Q: What does r2SCAN+U give for triclinic Ba2Ag2CuMgF14 [P-1]?
A: The average Ag Bader charge is 1.56 e, the average Ba Bader charge is 1.76 e, the average Cu Bader charge is 1.46 e, the average Mg Bader charge is 1.81 e and the average F Bader charge is -0.71 e.